| formula | space group | method | average Ni-site bond length (2 nearest neighbors) [Å] |
|---|---|---|---|
| H<sub>4</sub>NiO<sub>2</sub>Br<sub>2</sub> | C2/m, monoclinic | PBEsol | 1.987 |